Simulation summary

amorphous InGaZnO4 of low density (4.75 g/cm³), O atom (bonded to 4 Zn; 3.66 Å from the defect) at an O vacancy holding one H (charge -1; as H on metal; the missing O was bonded to 1 In and 3 Zn; nearest metals Zn at 1.7 Å, In at 2.0 Å, Zn at 2.3 Å, Zn at 3.1 Å and Zn at 3.2 Å) | LAK on r2SCAN geometries (remark: such values missed their lab check; a learned potential made the glass; it may ionize in a larger cell; metals trap two of the electrons, and in HSE06 such forms are almost never as stable as charge +1) | nuclear quadrupole coupling constant C_Q of ¹⁷O -2.51 MHz